Calculated properties

formula; system; functional; remark; result
freestanding HfO2 membrane with (111) faces and 6 cation layers, derived from the monoclinic P21/c polymorph; Al-doped at the slab center, 2 Al on Hf sites and 1 oxygen vacancy per 49 Å², unpassivated; one-shot HSE06 on r2SCAN+rVV10 orbitals and geometries; not checked against measurements; solution energy (taking up corundum and giving off monoclinic HfO2) 1.511 eV per Al
a free-standing (100) film of 6 cation layers cut from β (C2/m) Ga2O3; indexed on a 12.2 × 3.0 × 5.8 Å cell, 2×1 cell, bare, doped with 1 Al for Ga per 35 Å² cell, dopants in the middle layers; one-shot HSE06 on r2SCAN+rVV10 orbitals and geometries; not checked against measurements; solution energy (taking up corundum and giving off β-Ga2O3) 0.055 eV per Al
a free-standing (111) film of 6 cation layers cut from monoclinic (P21/c) ZrO2; bare, doped with 1 Al for Zr and 1 interstitial H per 49 Å² cell, dopants in the outermost cation layer; LDA on r2SCAN+rVV10 geometries; "not checked against measurements; includes a lasting rearrangement of the host"; "solution energy (taking up corundum and H2O and giving off monoclinic ZrO2) -0.030 eV per Al; change on doping in the vacuum-level step (face near the dopants minus far face) -0.42 eV"